Fe14MnSi [Cmmm] | DFT (r2SCAN) | crystal density: 7.66 g cm⁻³ | formation energy with respect to competing phases: 37 meV/atom | cohesive energy Ec: 4.61 eV/atom | electronic DOS g(EF): 0.62 per eV per atom